Formula & Case & Theory & Remark & Relaxation volume ΔV$_{rel}$ of the -1 charge state, Fermi energy at the valence band edge [Å3] & Relaxation volume for q = -1, E$_{F}$ at the CBM [Å3] & Biaxial strain coefficient of the defect formation energy ((001) plane, tensile positive), lowest value over all orientations, charge state -1, Fermi energy at the valence-band edge [meV/%] & Biaxial strain coefficient of the defect formation energy ((001) plane, tensile positive), highest value over all orientations, charge state -1, Fermi energy at the valence-band edge [meV/%] & Rate of change of the formation energy with uniaxial-stress tensile strain along [110], q = -1, Fermi energy at the valence band edge, lowest value over orientations [meV/%] & Strain coefficient of the formation energy (tension positive) for uniaxial loading along [110] with free lateral relaxation, most positive over orientations, charge -1, Fermi level at E$_{V}$ [meV/%] \\
\hline
c-Si & sodium-platinum pair (Na$_\text{i}$–Pt$_\text{Si}$), minimum-energy configuration at every charge state & DFT-r2SCAN & the spin is unsure & 12.5 & 15.4 & -254 & -17 & -124 & -8 \\